Computed values

MgHf2In3 (Cmmm) by BEEF-vdW (remark: doubtful: it includes the strain energy of another functional's geometry) => E_f -0.11 eV/atom
GeSi5 (P2_1/m) by PET-OMat-S (machine-learned potential) => E_f 0.01 eV/atom
ordered ScGa2Al0.5In0.5O6 (C2) by MACE-MPA-0 (machine-learned potential) => E_f -2.52 eV/atom
Sc5Co4Cu intermetallic (P4/mmm) by DFT-HSE06 (remark: doubtful: it includes the strain energy of another functional's geometry) => E_f -0.20 eV/atom
Cd2ZnSeTe2 (Cmc2_1) by r2SCAN+D3(BJ)-ATM => E_f -0.61 eV/atom
ScInTe3 (Cmc21), sheet, 1 layer by r2SCAN+rVV10 => E_f -0.87 eV/atom
Sr2CN2ClBr (Cm) by DFT-r2SCAN => E_f -1.77 eV/atom
ordered SrPtAl0.5Ga1.5Si (C2) by DFT-r2SCAN => E_f -0.76 eV/atom